Simulation summary

DFT (PBEsol) run on cubic rocksalt (B1) GaN with lithium and hafnium substituting 12.5% and 25% of the cations, respectively, zero stress, one Ga30Hf12Li6N48 special quasirandom structure (SQS) (remark: the same calculation in r2SCAN+rVV10 missed its lab check) finished: energy above the wurtzite phase = 249.5 meV per formula unit